Simulation summary

## free pair of neutral rubidium and palladium atoms, lowest electronic state found, head-on collision, by centre-of-mass energy
scalar-relativistic LDA results
remark: not checked against measurements
closest-approach distance at 1000 eV: 0.664 Å
closest-approach distance at 3000 eV: 0.4709 Å

## diamond cubic Si [#227], substitutional sodium dopant
G0W0 from r²SCAN + r²SCAN relaxation energies results
remark: not converged with the cell's size; not checked against measurements
E(0/+) - E_VBM: 0.52 eV
E(-/0) - E_VBM: 1.08 eV
measured: Si (Fd-3m): defect level below the conduction band 0.0315 eV (for Na, donor, electrical)

## NbSn2 [#70], r2SCAN structure, axes a < b < c
DFT-PBEsol results
resistivity–mean free path product for transport along a, constant-λ approximation: 22.0 ×10⁻¹⁶ Ω m²
ρλ along the b axis at constant λ: 17.2 ×10⁻¹⁶ Ω m²
product of bulk resistivity and electron mean free path for current along c, with constant mean free path: 25.3 ×10⁻¹⁶ Ω m²
ρ×λ figure of merit (constant mean free path, from the isotropic average of the conductivity tensor): 20.9 ×10⁻¹⁶ Ω m²

## bare Mo(110), reaction BuCCH → C6H9* + H* (by C-H scission; BuCCH = 1-hexyne), 1.12 nm² cell, gas at 10 Pa
transition-state theory on rev-vdW-DF2//r²SCAN+rVV10 results
remark: this method missed its lab check on sticking probabilities; assumes that the H is carried off
log10(net TOF / s⁻¹) at 150 °C, without competing reactions: 2.2
log10(net TOF / s⁻¹) at 250 °C, without competing reactions: 4.1
log10(net TOF / s⁻¹) at 350 °C, without competing reactions: 4.4
log10(net TOF / s⁻¹) at 450 °C, without competing reactions: 4.3